DFT results

With HSE06, we obtain for a complex of a N vacancy and Mg substituting for Ga (V_N–Mg_Ga) in alpha-GaN (charge +1, spin 1/2, about Cs symmetry, nucleus: N with 4 Ga at 1.90 to 1.97 Å, 1.9 Å from the atom with the most spin, mean of 2 alike) (remark: this charge is never the stable one) a principal ¹⁴N hyperfine value (smallest in size) of 3.78 MHz, a principal ¹⁴N hyperfine value (middle in size) of 3.83 MHz, a principal ¹⁴N hyperfine value (largest in size) of 8.63 MHz and a core-polarization part of the isotropic ¹⁴N hyperfine coupling of -1.45 MHz.

With PBEsol on HSE06 geometries, we obtain for C at an interstitial site (C_i) in wurtzite AlN (P63mc) (charge +3, spin 1/2, about C3v symmetry, nucleus: N with 1 C at 1.47 Å and 3 Al at 1.94 to 2.01 Å, 1.47 Å from the atom with the most spin, mean of 3 alike) (remark: this charge is never the stable one; a lower, rearranged state exists) an isotropic ¹⁴N hyperfine coupling a of 8.17 MHz, an axial ¹⁴N hyperfine coupling b (A∥ = a + 2b) of 4.65 MHz, a quadrupole coupling eQVzz/h of ¹⁴N of 3.22 MHz and a net spin on the atom (in its Voronoi cell) of 0.092 electrons.

Calculations on one H2O molecule in amorphous SiO_x network with stoichiometry x = 1.5 (represented by Si44O66) (lowest-energy site in one cell, centered 2.61 Å from the nearest atom of the pristine glass, shortest contact H–O 1.98 Å) with r2SCAN+rVV10 (remark: not checked against measurements; the glass is a bond-switching model) yield a solution energy (from the free gas, negative if bound) of -0.65 eV and a zero-point correction to the solution energy of 0.10 eV.

With HSE06 ΔSCF on r2SCAN+rVV10 geometries, we obtain for an O atom (bonded to Mo, and to Hf of the surface) of intact adsorbed MoO2Cl2 on hydroxylated (-111) surface of monoclinic HfO2 with 2.3 terminal and 2.3 bridging OH groups per nm² (surface coverage 0.76 nm⁻²) (remark: its lab check passed, but had no case like this) a core-level O 1s binding energy (from the vacuum level of the adsorbate-free surface, calibrated to one measured line) of 535.96 eV and a core-level O 1s binding-energy shift (relative to the substrate's own line) of 0.76 eV.

With PBE0-D3(BJ)/SMD//B3LYP-D4 with 12 explicit outer waters, we obtain for the aqueous equilibrium [Mn(H2O)6]²⁺ + C3H4N2 ⇌ [Mn(C3H4N2)(H2O)5]²⁺ + H2O (ligand, in any protonation state: imidazole) (remark: the same calculation in ωB97M-V/SMD missed its lab check; the method's mean absolute error on like measurements is 2.2 log units) a log10 of the binding constant at 25 °C of 2.2.

With r2SCAN on r2SCAN+rVV10 geometries, we obtain for an O atom (bonded to C, and to Mg of the surface; O-C 1.16 Å, O-surface Mg 2.35 Å; one of 2 alike) of intact adsorbed W(CO)6 on MgO(100) (clean surface) (surface coverage 0.71 nm⁻²) a Bader charge of O (ground state) of -1.22 e, a Bader charge of O (with the core hole, counting its charge) of -0.74 e and an adsorbate's gain of Bader electrons with the core hole (which overstates the charge transfer) of 0.15.

With ωB97M-V without VV10//ωB97X-D3(BJ), we obtain for gaseous WCl4(NH2) (name: amidotetrachlorotungsten) a dipole moment of 2.30 D.

With r2SCAN+rVV10, we obtain for wurtzite Al0.83Sc0.17N with compensating vacancies on 2.08% of the cation sites and compensating vacancies on 2.08% of the N sites (stress-free, one quasi-random Al39Sc8N47 cell) (remark: this method missed its lab check) an optical permittivity perpendicular to c of 4.69 and an optical permittivity along c of 4.89.

Calculations on Ge substituting for Ga (Ge_Ga) in cubic GaP (in the q = +1 charge state) with PBEsol yield an on-site force constant of Ge (in any direction) of 12.5 eV/Å².

Calculations on atomic Co adsorbed on Co/Si-terminated CoSi(100) precovered with 12.8 Si per nm² (supercell area of 1.56 nm²) with optB88-vdW//rev-vdW-DF2 (remark: the same calculation in rev-vdW-DF2 missed its lab check on clean surfaces; the surface itself rearranges; the layer rearranges into a higher form than its reference, and a lower one may exist) yield a formation energy (against Co(s)) of -0.16 eV.

Calculations on gaseous N2H (name: diazenyl radical) with binary-encounter-Bethe (BEB) theory on Hartree-Fock orbitals with an ωB97M-V threshold (remark: not checked against measurements) yield a total electron-impact ionization cross section at 10 eV of 0.0342 Å², a total electron-impact ionization cross section at 12 eV of 0.149 Å², a total electron-impact ionization cross section at 15 eV of 0.306 Å², a total electron-impact ionization cross section at 20 eV of 0.866 Å², a total electron-impact ionization cross section at 30 eV of 1.94 Å² and a total electron-impact ionization cross section at 50 eV of 3.00 Å².

With ωB97M(2)//PBE0-D3(BJ), we obtain for the gas-phase reaction ZnH(OH) → Zn + H2O (remark: not checked against measurements; the program warned about an electronic state) an activation enthalpy at 298 K (one step) of 284.6 kJ/mol.

Calculations on Hf-substituted rutile TiO2 (1 Hf_Ti per 8-f.u. cell) (stress-free, space group C2/m, the ideal rutile cell's axes a ≤ b, single domain at 0 K and fixed strain) with r2SCAN+rVV10 with PBEsol's Born charges and ε∞ (remark: this method missed its lab check; undoped rutile TiO2 comes out much too soft) yield a permittivity between fields of ±1 MV/cm (along c) of 212, a polarization induced by 1 MV/cm (along c) of 18.67 μC/cm² and an energy density stored at 1 MV/cm (along c) of 8.66 J/cm³.

Calculations on the reaction La(OCH3)2* + F* + Si(CH3)3(OCH3)(g) → La(OCH3)3* + SiF(CH3)3(g) at a top La atom (originally bonded to 9 F) on LaF3(0001) (1.33 nm² cell) with rev-vdW-DF2//r2SCAN+rVV10 (remark: not checked against measurements) yield a reaction energy of the ligand's uptake of 0.09 eV.

Calculations on (Be, Si)-codoped w-GaN with Be on 8.33% and Si on 8.33% of cation sites (fully relaxed, single Ga40Be4Si4N48 SQS, single domain) with PBEsol (remark: not checked against measurements) yield a piezoelectric constant e33 of 0.63 C/m², a piezoelectric constant e31 of -0.41 C/m², a piezoelectric constant e15 of -0.26 C/m² and a piezoelectric constant e31,f of a clamped film of -0.56 C/m².

Calculations on the reaction Ti(N(CH3)2)3Cp(g) + Si2Cl6(g) + 4 H2(g) → TiSi2(s) + 3 CH3NCH2(g) + 5/2 C2H4(g) + 6 HCl(g) with optB88-vdW//rev-vdW-DF2 (remark: this method missed its lab check, putting depositions too far uphill) yield an electronic reaction energy of 9.11 eV, a reaction free energy with each gas at 1 bar (200 °C) of 4.54 eV, a reaction free energy with each gas at 1 bar (300 °C) of 3.64 eV and a reaction free energy with each gas at 1 bar (400 °C) of 2.75 eV.

Calculations on the reaction cyclo[C(CH(CH3)2)CH2CH2CH(CH3)CHCH]* → cyclo[C(CH(CH3)2)CH2CH2C(CH3)CHCH]* + H* on Ru(0001) with rev-vdW-DF2 (remark: this method missed its lab check) yield an activation barrier from the adsorbed reactant of 0.62 eV.

With rev-vdW-DF2//r2SCAN+rVV10, we obtain for the reaction BH3(g) → BH2* + H* (dissociative adsorption) at the two atoms of one dimer (bare Si and bare Si) on clean silicon (001) 2×1 surface with one phosphorus atom in the nearest like top-layer site not bonded to the site (2.36 nm² supercell) (remark: not checked against measurements) an adsorption energy before reaction (negative if bound) of -1.98 eV and a reaction energy (from the separated reactants to the product) of -1.98 eV.

With transition-state theory on rev-vdW-DF2//r2SCAN+rVV10, we obtain for the reaction Ru(tmm)(CO)3 → Ru(tmm)(CO)2* + CO (Ru(tmm)(CO)3 = tricarbonyl(trimethylenemethane)ruthenium) at a full inhibitor layer of butylphosphonic acid (bound by BuPO3H2 + OH* → PC4H10O3* + H2O; 5.6 per nm²), less one molecule per cell, on Cu2O(100) with a bridging OH density of 5.6 nm⁻², as a model of the native oxide on Cu (1.43 nm² supercell, gas pressure 10 Pa) (remark: not checked against measurements; a structure isn't fully relaxed; a surface atom is drawn up, over an unknown barrier; from a constrained structure, not a true saddle; the reference layer relaxed to a lower form; with estimated vibrations) a Arrhenius activation energy of the reaction from the adsorbed state (250 °C) of 4.11 eV, a log10 of the rate constant of the reaction from the adsorbed state in s⁻¹ (250 °C) of -27.2 and a log10 of the reaction probability per collision (250 °C) of -40.6.

Calculations on a stack of MoSe2, MoSe2 and WSe2 (bottom to top) in AbA BcB AbA stacking (sites lettered from the bottom, anions in capitals, strained to a common lattice) with rev-vdW-DF2 with spin-orbit coupling (remark: not checked against measurements) yield a calculated band gap of 0.9 eV.

With ωB97X-D3(BJ), we obtain for gaseous SiH3OO⁻ (singlet, rearranged, anion of: silylperoxyl radical) a least positive Hirshfeld charge on one O atom of -0.35 e and a most positive Hirshfeld charge on one O atom of -0.33 e.

With optB88-vdW//rev-vdW-DF2, we obtain for decomposition of adsorbed Al(CH2CHCH2)(C2H5)2 to adsorbed Al(C2H5)2 and adsorbed CH2CHCH2 on Al/Co-terminated CoAl(110) (remark: the same calculation in rev-vdW-DF2 missed its lab check; the saddle has no imaginary mode on a rigid slab) an energy of the transition state relative to the gas-phase reactant of -2.56 eV.

Calculations on the dissociation of CH2FCl into CHFCl and H in the gas phase with PBE0-D3(BJ)//ωB97X-D3(BJ) (remark: not checked against measurements) yield a bond dissociation energy at 0 K of 4.01 eV.

Calculations on the reaction Al(CH3)2* + TaCl5* → Al(CH3)2Cl* + TaCl4* on Al-terminated Al3Ta(110) with rev-vdW-DF2 (remark: this method puts whole depositions too far uphill; the program warned about an electronic state) yield a reaction energy (each species adsorbed separately) of -1.38 eV.